NiAuCu₂Sn₄ in P3m1 / DFT-PBE / density of states within about 0.2 eV of the Fermi level: 0.345 states/eV per atom / shear modulus (Hill average): 34.57 GPa / Young's modulus (Hill average): 91.84 GPa / elastic constant C11: 123.8 GPa / elastic constant C12: 83.36 GPa / elastic constant C13: 59.21 GPa
ordered NiAs₀.₅Sb₀.₅ in P6̄m2, at 8 GPa / DFT-PBE / density of states within about 0.2 eV of the Fermi level: 0.488 states/eV per atom / mean Fermi velocity: 6.061 10⁵ m/s
LiBe₂SnGe in P4/nmm / DFT-PBEsol (remark: doubtful) / density of states within about 0.2 eV of the Fermi level: 0.171 states/eV per atom
ordered Sn₀.₃₇₅Si₀.₁₂₅Ge₀.₅ in P4̄3m, -1.2% biaxial strain in the (001) plane / DFT-PBEsol / density of states within about 0.2 eV of the Fermi level: 0.028 states/eV per atom / energy relative to the unstrained cell: 2.553 meV/atom / mean in-plane stress, positive in tension: -1.220 GPa